Simulation summary

Compound & Symmetry & System & Method & Remark & Result \\
\hline
gaseous FeCpCl(CO)2 & - & name: dicarbonylchloro(cyclopentadienyl)iron & ωB97M-V//ωB97X-D3(BJ) & - & proportion of Fe 3d character in the vertically ionised molecular orbital 74 %; proportion of Cl 3p character in the vertically ionised molecular orbital 13 %; proportion of C 2p character in the vertically ionised molecular orbital 9 %; √⟨r²⟩ of the orbital emptied upon vertical ionization 1.4 angstrom \\
gas-phase reaction Co(dmap)2 + H2O → Co(OH)(dmap) + Hdmap & - & dmap: 1-dimethylamino-2-propoxo & transition-state theory on ωB97M(2)//PBE0-D3(BJ) & not checked against measurements; the saddle lies below the separated products; the products need a change of spin; the barrier from the reactants' complex may be much higher & common logarithm of the pseudo-unimolecular rate constant in s⁻¹ at 200 °C with the co-reactant at 100 Pa -4.1; common logarithm of the pseudo-unimolecular rate constant in s⁻¹ at 300 °C with the co-reactant at 100 Pa -1.4; common logarithm of the pseudo-unimolecular rate constant in s⁻¹ at 400 °C with the co-reactant at 100 Pa -0.5 \\
the reaction RhCl(PF3)2* + AlH2* → Rh(PF3)2* + AlH2Cl* on Rh(111) & - & - & harmonic transition-state theory on optB88-vdW//rev-vdW-DF2 & the same calculation in rev-vdW-DF2 missed its lab check on barriers; a bond is so stretched that an adsorbate may be little more than its pieces & 200 °C forward rate constant per site at unit coverages, log10(k/s⁻¹) 10.9; 300 °C forward rate constant per site at unit coverages, log10(k/s⁻¹) 11.2; 400 °C forward rate constant per site at unit coverages, log10(k/s⁻¹) 11.5; log10 of the reverse rate coefficient in s⁻¹ per surface site at 300 °C, for unit coverages of the reacting species 4.6 \\
vapor-phase conversion of BBr3 and AlH(CH3)2 into BHBr2 and Al(CH3)2Br by exchange of ligands & - & - & PBE0-D3(BJ)//ωB97X-D3(BJ) & not checked against measurements & ΔH_r(T = 298 K) -107.6 kJ/mol \\
the reaction SiH3Br* → SiH2Br* + H* on W(110) & - & - & rev-vdW-DF2 & this method missed its lab check; it probably has a faster way to split & barrier height from the adsorbed reactant to the transition state 0.01 eV; apparent activation barrier, referenced to the gas-phase reactant -2.76 eV \\
single gas-phase pair of neutral Cl and Hg atoms & - & lowest state found, E(AB) − E(A) − E(B) & scalar-relativistic LDA & not checked against measurements & two-body interaction energy at 0.3 Å separation 7915.4 eV; two-body interaction energy at 0.35 Å separation 5331.4 eV; two-body interaction energy at 0.4 Å separation 3701.8 eV; two-body interaction energy at 0.45 Å separation 2626.4 eV; two-body interaction energy at 0.5 Å separation 1907.3 eV; two-body interaction energy at 0.6 Å separation 1074.6 eV \\
cubic Al3Sc & Pm-3m & Ir diffusing by the vacancy mechanism, on the Al sublattice, in a pair with one Al vacancy & RPBE on r²SCAN geometries & not checked against measurements & impurity–vacancy binding energy (positive if attractive) -0.08 eV \\
w-AlN & - & As_N, charge state +2, 2 unpaired electrons, free-carrier scattering neglected, defect concentration 1 × 10²⁰ cm⁻³ & HSE06 (partly with r²SCAN force constants) + T-matrix and Boltzmann transport & the same calculation in r2SCAN missed its lab check on dopants that give free carriers; the defect's scattering is probably a little low; leaves out scattering by the defect's spin or reorientation; rough, as its electronic state depends on the k-points & mean phonon scattering rate at 2 THz due solely to defect-induced IFC changes 13 ns⁻¹; mean phonon scattering rate at 3 THz due solely to defect-induced IFC changes 160 ns⁻¹; mean phonon scattering rate at 4 THz due solely to defect-induced IFC changes 220 ns⁻¹; mean phonon scattering rate at 6 THz due solely to defect-induced IFC changes 270 ns⁻¹; mean phonon scattering rate at 8 THz due solely to defect-induced IFC changes 180 ns⁻¹; mean phonon scattering rate at 12 THz due solely to defect-induced IFC changes 190 ns⁻¹ \\
Si-I & - & Ag_Si, charge -1, spin 1, about C3v symmetry, nucleus: Si with 4 Si at 2.36 Å, 7.69 Å from the atom with the most spin, mean of 6 alike & PBEsol on HSE06 geometries & the ground state is unsure; the isotropic part lacks core polarization & ²⁹Si isotropic hyperfine coupling constant -5.15 MHz; A_dip(²⁹Si) (A∥ = A_iso + 2A_dip) -1.08 MHz \\
an intermediate of the gas-phase ligand exchange TiCpCl3 + AlH3 → TiHCpCl2 + AlH2Cl & - & singlet, with both the old and the new bonds & r²SCAN-D4//ωB97X-D3(BJ) & not checked against measurements & H(298 K) − ΣH(free reactants, 298 K) -92.2 kJ/mol \\
Cu2O(100) with 5.6 bridging OH per nm² (a model of copper's native oxide) & - & reaction O-H* + Ru(tmm)(CO)3 → O-Ru(CO)3(tmm·H)* (Ru(tmm)(CO)3 = tricarbonyl(trimethylenemethane)ruthenium) at a full inhibitor layer of (dimethylamino)trimethylsilane (bound by SiMe3(NMe2) + H* → SiC3H9* + C2H7N; 2.8 per nm²), 1.43 nm² cell & optB88-vdW//r²SCAN+rVV10 & not checked against measurements; from a constrained structure, not a true saddle & E_TS relative to the separated reactants 3.52 eV; surface reaction barrier starting from the adsorbed state 3.97 eV; ΔE‡ shift of the TS level by the inhibitor (inhibited − uninhibited, best site on each) 3.35 eV \\
the gas-phase ion-pair formation e⁻ + SiH2(OH2) → SiH2⁻ + H2O⁺ + e⁻ & - & - & PBE0-D3(BJ)//ωB97X-D3(BJ) & not checked against measurements & thermodynamic threshold energy at 0 K 11.81 eV \\